Simulation summary

We ran DFT (PBE) on NbTe₄ [P4/mcc] and found that its formation enthalpy is -0.32 eV atom⁻¹. We ran DFT (PBEsol) on WIrO₄ [Cmmm] and found that its formation enthalpy is -1.45 eV atom⁻¹. We ran DFT (PBEsol) on orthorhombic ZnGeN2 [Pna21] and found that its formation enthalpy is -0.33 eV atom⁻¹. We ran MACE-MPA-0 (machine-learned potential) on CaCdC₂O₆ [R3̄] and found that its formation enthalpy is -1.99 eV atom⁻¹. We ran rVV10 on Na₂TaNbO₆ [R3̄] (remark: doubtful: it includes the strain energy of another functional's geometry) and found that its formation enthalpy is -2.80 eV atom⁻¹. We ran DFT (PBEsol) on Au2Ag7In2Sn [Amm2] and found that its formation enthalpy is 0.02 eV atom⁻¹. We ran DFT (PBEsol) on Ge₂HfSiN₄O₂ [P1] and found that its formation enthalpy is -1.27 eV atom⁻¹. When CsH2AsO4 [P21/m] is calculated with DFT (PBE), the formation enthalpy is -1.37 eV atom⁻¹. We ran DFT (LDA) on CoNi₂Si₆ [Immm] (remark: doubtful: it includes the strain energy of another functional's geometry) and found that its formation enthalpy is -0.46 eV atom⁻¹. When monoclinic AlNbO₄ is calculated with DFT (PBEsol), the formation enthalpy is -2.95 eV atom⁻¹. We ran vdW-DF-cx on a sheet of Pt3Se4Te2 [P3m1] (1 layer) and found that its formation enthalpy is -0.23 eV atom⁻¹. When P3N5 (phase not stated) is measured, the formation enthalpy is -71.4 kcal/mol (relative to white phosphorus). When γ-P₃N₅ [Imm2] is calculated with DFT (PBEsol) (remark: doubtful: it includes the strain energy of another functional's geometry), the formation enthalpy is -0.42 eV atom⁻¹. We ran PBE+D3(BJ) on a freestanding sheet of SbTaSe₄ [Cm] (layer count 1) and found that its formation enthalpy is -0.27 eV atom⁻¹. When Pt₄GeSi [C2/m] is calculated with DFT (PBE), the formation enthalpy is -0.54 eV atom⁻¹. We ran DFT (PBEsol) on LuTiB4 [Immm] and found that its formation enthalpy is -0.87 eV atom⁻¹. When a sheet of SbScSeTe2 [R3m] (1 layer) is calculated with PBE+D3(BJ), the formation enthalpy is -0.67 eV atom⁻¹.